Calculated properties

formula, case, method, remark, r(Ti-H) [Å], smallest bond length d(Ti–Si) [Å], largest bonded Ti–Si distance [Å]
"TiSi2(001) (Strukturbericht C54, clean surface)", "surface Ti atom (bonded to H and 8 Si; 0.1 Å below the adsorbate-free surface's top heavy atom) beside reacted HCl (split into Cl (on Ti) and H (on Si and Ti)), adsorbate coverage of 0.64 per nm²", r²SCAN+rVV10, "the thin slab distorts; the surface is metastable, as it has a lower form; includes a rearrangement of the slab; other products may be lower", 1.99, 2.53, 2.86